Simulation summary

Calculations on a pair made of a C-on-N substitution and a Hf-on-Al substitution in aluminum nitride (AlN) (charge -1, spin 1/2, about Cs symmetry, nucleus: N with 4 Al at 1.85 to 1.91 Å, 3.6 Å from the atom with the most spin) with HSE06 yield a site-projected net spin of p character (PAW sphere) of 0.030 electrons.

Calculations on a Pca2_1 Hf<sub>0.5</sub>Zr<sub>0.5</sub>O<sub>2</sub>(111) ferroelectric capacitor with Rh(111) electrodes under short-circuit boundary conditions (6 cation planes thick, ordered alloy, fcc Rh strained to fit the film, abrupt single-domain model, polarization counted from cubic fluorite, with 1 O removed for each outermost cation at its top interface, at the top electrode) with TASK on r2SCAN+rVV10 geometries (remark: the same calculation in r2SCAN+rVV10 missed its lab check; includes any change in the interface's bonding) yield an electron barrier change ΔΦ<sub>n</sub> upon polarization switching (away from the electrode minus toward it) of 0.36 eV.

Calculations on a Hf atom (bonded to 6 O at 2.03 to 2.19 Å; 3.4 Å from the defect's centre; 0.1 Å into the amorphous InGaZnO4 from the interface) at an O vacancy with added H (charge +3; 2.7 Å into the amorphous HfO2 from the interface) in a stack of amorphous HfO<sub>2</sub> on an amorphous InGaZnO<sub>4</sub> substrate with r2SCAN ΔSCF on HSE06 geometries (remark: atoms' shifts narrowly missed their lab check; one small model of the interface; includes a wider rearrangement of the stack; atoms move off their sites; the passivant doesn't stay bonded at the defect; the frozen core made Hf's shifts 21% too large in test molecules; the band offset between the layers probably has the wrong sign) yield a Hf 4f core-electron binding energy shift (ΔCEBE), zeroed at the interior average of the amorphous HfO<sub>2</sub> film without the defect of 0.39 eV.

Calculations on a C atom (bonded to H and 2 C; one of 4 alike) of intact adsorbed ZrCp(NMe2)3 on bare (0001)-oriented β-Si<sub>3</sub>N<sub>4</sub> surface (surface coverage 0.67 nm⁻²) with HSE06 ΔSCF on r2SCAN+rVV10 geometries (remark: its lab check passed, but had no case like this; the surface is metastable, as it has a lower form; partly dissociated, with a bond stretched by over 18%) yield a C 1s BE (vs. E<sub>vac</sub> of the adsorbate-free surface, one-point calibration to experiment) of 289.10 eV.